Simulation summary

Within DFT-LDA, a (100)-oriented surface of HfPd4In3 (I4/mmm, tetragonal) (d_slab = 11.6 Å) is found to have a work function of 4.57 eV.
Substitutional H on the O site (site 3 of 4) in Zn3Ta2O8 (C2/c, monoclinic) (1/16 substitution) was studied in hybrid DFT (HSE06) (remark: doubtful: it includes the strain energy of another functional's geometry), where its substitution energy equals 5.54 eV.
Within HISS+SOC, a (001)-oriented surface of BaScTe3 (C2/m, monoclinic) (d_slab = 8.1 Å) is found to have a computed smallest direct gap of 1.118 eV.
Within DFT (r2SCAN), a (11-20)-oriented surface of SrSn2Te3 (P-3m1, trigonal) (d_slab = 6.8 Å) is found to have a surface energy of 0.49 J/m2.